DFT results

formula, case, theory, remark, result
O vacancy near the amorphous SiO2/amorphous InGaZnO4 interface, "d = 0.1 Å from interface 2 into a-SiO2, first shell 2 In / 1 Si", HISS, one site in one model; a metastable level in HSE06; the same calculation in HSE06 missed its lab check, +1/0 trap level above the valence band edge of amorphous InGaZnO4 2.04 eV
defect complex of N_O and H near the interface of amorphous Al2O3 on amorphous InGaZnO4, "2.7 Å deep in a-InGaZnO4, measured from interface 2", r²SCAN, one site in one model; the glass itself may hold the carrier; includes a wider rearrangement of the stack; an unsure charge correction; its depth differs with its charge; the same calculation in HSE06 missed its lab check, +4/+3 trap level above the valence band edge of amorphous InGaZnO4 0.05 eV; +3/0 trap level above the valence band edge of amorphous InGaZnO4 1.05 eV